formula, symmetry, method, remark, result
FeCr2Se4, C2/m, DFT (r2SCAN), the magnetic order is undecided, magnetisation 0.00 T
NiInF6, P-1, r2SCAN+U, the magnetic order is undecided, magnetisation 0.12 T; lead of parallel spins over the best other order 0.0 meV per magnetic atom